Calculated properties

Q: What does rVV10 give for a sheet of AuI [C2/m] (4 layers)?
A: The ionization potential (IP) is 4.85 eV.

Q: What does PBEsol give for a neutral B vacancy (site 7 of 8) in Fe5Co3B8 [Pm] (32-atom cell)?
A: The D(E) averaged from about 0.4 eV below to about 0.4 eV above EF is 0.755 states/eV per atom, the spin polarisation of the electronic states near the Fermi level is -54.72 %, the total magnetization of the cell is 13.19 μ_B and the max. atomic spin moment ms is 1.669 μ_B.

Q: What does vdW-DF3-opt2 give for tetragonal ordered Nb2W0.5Mo2.5 [P4/mmm, #123]?
A: The D(E) averaged from about 0.2 eV below to about 0.2 eV above EF is 0.606 states/eV per atom.

Task: estimate the BEEF-vdW result for the point defect Pt_Ni (next to 4 Ir and 8 Ni) in tetragonal IrNi6Cu [P4/mmm, #123] (on 1 of 24 sublattice sites).
Answer: D(E) averaged from about 0.4 eV below to about 0.4 eV above EF 1.365 states/eV per atom, spin polarisation of the electronic states near the Fermi level -30.67 % and max. atomic spin moment ms 0.678 μ_B